First-principles data

crystal	case	method	remark	result
O-deficient, Bi-doped monoclinic ZrO₂ (P21/c), 12.5% of cation sites holding Bi and 3.12% of O sites empty for charge neutrality	unstressed, disorder represented by a single Zr₂₈Bi₄O₆₂ quasirandom cell	r2SCAN+rVV10	the monoclinic phase is strongly distorted	average Born effective charge of Bi 4.45 e; average Born effective charge of Zr 5.34 e; average Born effective charge of O -2.70 e
polar o-Hf₀.₅Zr₀.₅O₂ with 12.5% of the cations replaced by Bi and 3.12% of the O sites left vacant as compensation	unstressed, disorder represented by a single Hf₁₄Zr₁₄Bi₄O₆₂ quasirandom cell	r2SCAN+rVV10	-	average Born effective charge of Bi 4.56 e; average Born effective charge of Hf 5.28 e; average Born effective charge of Zr 5.34 e; average Born effective charge of O -2.69 e